Simulation summary

[r2SCAN] amorphous oxide with a metal composition of In:Ga:Zn = 2:3:1, O atom (bonded to 3 In; 3.46 Å from the defect) at interstitial H (charge +1; as a hydroxyl; nearest metals Ga at 2.4 Å, In at 2.6 Å, In at 2.9 Å, Zn at 3.0 Å and Ga at 3.1 Å) (remark: not checked against measurements; a learned potential made the glass; includes a lasting rearrangement of the glass; without the cell's charged background, about 0.2 eV higher per unit of positive charge; with the core hole its sign may differ): O 1s XPS binding energy shift (initial-state approximation) referenced to the mean of all O sites in the defect-free film = 0.00 eV, initial-state O 1s core-level shift (CLS) from the same atom's binding energy in the pristine structure = 0.09 eV
[ωB97M-V/C-PCM//B3LYP-D4 with no outer waters] formation of the neutral complex [Ni(C7H3NO4)(H2O)3] from [Ni(H2O)6]²⁺ and C7H3NO4²⁻ with release of 3 H2O in aqueous solution, ligand, in any protonation state: dipicolinate (remark: the same calculation in ωB97M-V/SMD missed its lab check): log10 of the association constant at 25 °C = 26.8
[binary-encounter-Bethe (BEB) theory on Hartree-Fock orbitals with an ωB97M-V threshold] gaseous AlCl2(Me-amd), name: dichloro(N,N'-dimethylacetamidinato)aluminium (remark: not checked against measurements): total electron-impact ionization cross section at 70 eV = 21.8 Å², total electron-impact ionization cross section at 100 eV = 21.2 Å², total electron-impact ionization cross section at 200 eV = 16.8 Å², total electron-impact ionization cross section at 500 eV = 9.81 Å², total electron-impact ionization cross section at 1000 eV = 5.93 Å²
[PBEsol (partly with r2SCAN force constants) + T-matrix and Boltzmann transport] InP, sulfur substituting for phosphorus (S_P), charge state +1, free-carrier scattering neglected, defect concentration 1 × 10²⁰ cm⁻³, T = 300 K, RTA (remark: the same calculation in r2SCAN missed its lab check on dopants that give free carriers; the defect's scattering is probably a little low): frequency below which phonons carry 50% of the heat = 1.3 THz, phonon mean free path Λ corresponding to a normalized cumulative thermal conductivity of 50% = 490 nm